[r2SCAN+rVV10] BaIn2Sn2As2 [#166]: G = 28 GPa, E = 70 GPa
[r²SCAN] AcFe2Ge2 [#12]: G = 53 GPa, E = 130 GPa